Simulation summary

Calculations on In$_{5}$As$_{3}$Sb$_{2}$(1 0 0) surface (Imm2) (d$_{slab}$ = 4.5 Å) with DFT-LDA (remark: doubtful: it includes the strain energy of another functional's geometry) yield a surface formation energy of 0.50 J m-2. Calculations on NbTaO$_{5}$(1 0 0) surface (Pmn2$_{1}$) (d$_{slab}$ = 9.6 Å) with revTPSS (remark: doubtful: it includes the strain energy of another functional's geometry) yield a surface formation energy of 0.69 J m-2. Calculations on Sn$_{4}$S$_{5}$Te$_{3}$ (R3m) with GGA-PBEsol yield a volume per atom of 26.7 Å^3/atom. With GGA-PBEsol, we obtain for AlZr$_{2}$N(10$\bar{1}$0) surface (P6$_{3}$/mmc) (d$_{slab}$ = 11.3 Å) a DOS within ~0.2 eV of E$_{F}$ of 0.663 states/eV per atom.